{"compound": "YRuRhSn(110) surface", "space_group": "F-43m", "system": "film 9.2 angstroms in thickness", "method": "r²SCAN", "E_vac − E_F [eV]": 3.78}
{"compound": "HfZr2S6", "system": "Ta substituting for Hf in a sheet, 1 in 4", "method": "LDA", "remark": "doubtful", "E_vac − E_F [eV]": 5.57}
{"compound": "HfTiCu(110) surface", "space_group": "I4mm", "system": "film 6.4 angstroms in thickness", "method": "r²SCAN", "E_vac − E_F [eV]": 3.94}
{"compound": "SrLa5Au6(010) surface", "space_group": "Cmmm", "system": "film 7.9 angstroms in thickness", "method": "r²SCAN", "E_vac − E_F [eV]": 2.84}
{"compound": "Al2AsSb(010) surface", "space_group": "R-3m", "system": "film 3.8 angstroms in thickness", "method": "GGA-PBEsol", "E_vac − E_F [eV]": 4.65}
{"compound": "Ca4AlSn3", "space_group": "I4/mcm", "system": "(101) surface, 5.3 Å film", "method": "LDA", "E_vac − E_F [eV]": 3.04}
{"compound": "Ca2RhZn3", "system": "(10-10) slab, ≈9-Å-thick layer with the outermost Ca substituted by Y, indices in the ordered crystal's lattice basis", "method": "optB88-vdW", "E_vac − E_F [eV]": 3.27}
{"compound": "Sr2O5I(100) surface", "space_group": "C2", "system": "film 9.1 angstroms in thickness", "method": "vdW-DF-cx", "E_vac − E_F [eV]": 3.50}
{"compound": "Co2AlSi(110) surface", "space_group": "P4/mmm", "system": "film 3.8 angstroms in thickness", "method": "GGA-PBEsol", "E_vac − E_F [eV]": 4.85}
{"compound": "Sc4FeGa3(110) surface", "space_group": "P4/mmm", "system": "film 9.1 angstroms in thickness", "method": "r²SCAN", "E_vac − E_F [eV]": 3.78}
{"compound": "CaCu2Si", "space_group": "P63/mmc", "system": "(10-10) surface, 10.5 Å film", "method": "r²SCAN", "E_vac − E_F [eV]": 3.46}
{"compound": "CuGe2As3(100) surface", "space_group": "Imm2", "system": "film 5.9 angstroms in thickness", "method": "GGA-PBEsol", "E_vac − E_F [eV]": 4.93}
{"compound": "LaPdZnGa2(100) surface", "space_group": "I-4m2", "system": "film 8.7 angstroms in thickness", "method": "r2SCAN+SOC", "E_vac − E_F [eV]": 3.66}
{"compound": "Co2Pt", "system": "(110) film, about 7 Å thick ({100} on the underlying cubic axes), with Ni for the outermost Co", "method": "BEEF-vdW", "E_vac − E_F [eV]": 5.27}
{"compound": "PtGaGe(110) surface", "space_group": "F-43m", "system": "film 10.5 angstroms in thickness", "method": "r²SCAN", "E_vac − E_F [eV]": 4.81}
{"compound": "Sc6ZnSe5(010) surface", "space_group": "C2/m", "system": "film 11.4 angstroms in thickness", "method": "r²SCAN", "E_vac − E_F [eV]": 2.92}
{"compound": "Ba2IrPdIn4(010) surface", "space_group": "Amm2", "system": "film 4.5 angstroms in thickness", "method": "HSE", "E_vac − E_F [eV]": 2.69}
{"compound": "CaP3", "system": "(110) film, about 11 Å thick, with As for the outermost P", "method": "vdW-DF2", "E_vac − E_F [eV]": 4.13}
{"compound": "LaPd2GaGe(100) surface", "space_group": "P4/nmm", "system": "film 4.3 angstroms in thickness", "method": "r²SCAN", "E_vac − E_F [eV]": 3.78}
{"compound": "TiCoAl4", "system": "(010) slab, with a thickness of about 10 Å, orientation given in the ordered crystal's own axes", "method": "GGA-PBEsol", "E_vac − E_F [eV]": 4.28}
{"compound": "Ta2Sn(101) surface", "space_group": "I4/mmm", "system": "film 9.8 angstroms in thickness", "method": "GGA-PBEsol", "E_vac − E_F [eV]": 3.48}
{"compound": "Nb5Ru(110) surface", "space_group": "P4/mmm", "system": "film 9.1 angstroms in thickness", "method": "vdW-DF2", "E_vac − E_F [eV]": 4.65}
{"compound": "Ca3IrAl3Si2", "system": "(10-10) slab, ≈12-Å-thick layer with the outermost Ca substituted by Sr, indices in the ordered crystal's lattice basis", "method": "v2-sregTM", "E_vac − E_F [eV]": 2.52}
{"compound": "La6RhCo2", "space_group": "P-31m", "system": "(11-20) surface, 7.0 Å film", "method": "HSE", "E_vac − E_F [eV]": 2.59}
{"compound": "Ca4YSe5(100) surface", "space_group": "I4/mmm", "system": "film 8.2 angstroms in thickness", "method": "GGA-PBEsol", "E_vac − E_F [eV]": 2.70}
{"compound": "gallium(010) surface", "space_group": "Cmcm", "system": "film 8.0 angstroms in thickness", "experiment": "Ga (orthorhombic, Cmce): work function 4.2 eV", "method": "HSE", "remark": "doubtful", "E_vac − E_F [eV]": 4.38}
{"compound": "CoIn2(010) surface", "space_group": "Fddd", "system": "film 4.7 angstroms in thickness", "method": "GGA-PBEsol", "E_vac − E_F [eV]": 4.26}
{"compound": "ScRuIn(110) surface", "space_group": "I4mm", "system": "film 9.5 angstroms in thickness", "method": "GGA-PBEsol", "E_vac − E_F [eV]": 4.21}
{"compound": "WMo3ReS10", "space_group": "Cm", "system": "atomically thin sheet, 1-layer-thick film", "method": "rev-vdW-DF2", "E_vac − E_F [eV]": 4.12}
{"compound": "Pt5Ni4", "space_group": "I4/mmm", "system": "(110) surface, 22.7 Å film", "method": "GGA-PBEsol", "E_vac − E_F [eV]": 5.52}
{"compound": "VRh5", "system": "(010) slab, film thickness ~11 Å", "method": "TM", "E_vac − E_F [eV]": 4.76}
{"compound": "IrCo2", "space_group": "C2/m", "system": "(001) surface, 5.8 Å film", "method": "r²SCAN", "E_vac − E_F [eV]": 5.14}